trigonal PdAu intermetallic (No. 164), 3 + 3 superlattice by r2SCAN-L -> mean density of states in a window of roughly ±0.4 eV centred on E_F 0.806 states/eV per atom
trigonal SrCaAu2Bi2 intermetallic (No. 156), 1 + 1 superlattice by optB86b-vdW -> mean density of states in a window of roughly ±0.4 eV centred on E_F 0.185 states/eV per atom